First-principles data

* diamond cubic Si, Ge–Zn complex (Ge_Si–Zn_Si), charge +1, spin 3/2, about C3v symmetry, nucleus: Si with 4 Si at 2.36 Å, 6.01 Å from the atom with the most spin, mean of 3 alike: DD-PBE0 on HSE06 geometries (remark: the ground state is unsure; probably depends on the cell's size; sensitive to the k-mesh) net spin on the atom (in its Voronoi cell) 0.033 electrons
* monoclinic HfO2 (space group P21/c), Si–vacancy complex (Si_Hf–Va_O), charge -1, spin 1/2, on the O site with 3 Hf at a mean 2.08 Å, about C1 symmetry, nucleus: Hf with 6 O at 2.02 to 2.27 Å and 1 Si at 2.75 Å, 2.75 Å from the atom with the most spin: r2SCAN on HSE06 geometries net spin on the atom (in its Voronoi cell) 0.143 electrons